4H-SiC, complex of silicon-site vanadium and silicon-site gallium, in its lowest form at each charge by HSE06 (remark: the pair may not be bound; not checked against measurements) -> shift of the defect formation energy on -1.5% hydrostatic volume change, q = -2, Fermi level pinned at the valence band maximum 243 meV, shift of the defect formation energy on +1.5% hydrostatic volume change, q = -2, Fermi level pinned at the valence band maximum -238 meV, formation enthalpy change of the defect in charge state -2 with -2% equibiaxial strain in the (001) plane, Fermi energy at the valence-band edge 495 meV, formation enthalpy change of the defect in charge state -2 with +2% equibiaxial strain in the (001) plane, Fermi energy at the valence-band edge -855 meV, formation energy at -1% strain under [100] uniaxial stress relative to the unstrained crystal, charge state -2, energetically most favourable orientation, Fermi level at the valence band maximum -8 meV, formation energy at +1% strain under [100] uniaxial stress relative to the unstrained crystal, charge state -2, energetically most favourable orientation, Fermi level at the valence band maximum -208 meV
nitrogen-doped 2H-MoTe2 (P63/mmc) at a doping concentration of 1.6×10²¹ cm⁻³ (6.25% of Te sites), bulk layered crystal, periodic array of neutral dopants, at the undoped r2SCAN+rVV10 lattice, no spin-orbit coupling by HSE06 on r2SCAN+rVV10 geometries (remark: not checked against measurements) -> shift of the lowest split CBM level upon doping 0.158 eV, spectral weight (split conduction band edge, lowest level) 58 %, shift of the second-lowest split CBM level upon doping 0.371 eV, spectral weight of the second-lowest sublevel of the split CBM 8 %
O interstitial in amorphous InGaZnO4 (cooling rate 270 K/ps), at a site where it rests at charge 0 as a peroxide ion, with O bonded to In at 2.15 Å, In at 2.21 Å, Zn at 2.36 Å, and O bonded to Zn at 1.99 Å, Zn at 2.12 Å by HISS (remark: a learned potential made the glass; not checked against measurements, and a related check on crystals missed; a single hole may be bound too weakly; one site in one model; a lower form of another sort isn't counted) -> correlation energy U -1.26 eV
the reaction Rh(CH2CHCHCH2)(Cp)* + O* → Rh(CH2CHCHCH2)* + cyclo[CH(O)CHCHCHCH]* on Rh(211) precovered with 7.9 O per nm², 1.78 nm² cell by r2SCAN+rVV10//rev-vdW-DF2 (remark: the same calculation in rev-vdW-DF2 missed its lab check on clean surfaces' barriers; the surface itself rearranges; the layer rearranges into a higher form than its reference, and a lower one may exist; the clean surface's value is doubtful; only an estimate, as no saddle converged; the slab's lower magnetic state isn't used; the clean surface's cell may differ in width) -> change in transition-state energy from the clean surface, with both energies relative to the gas 4.15 eV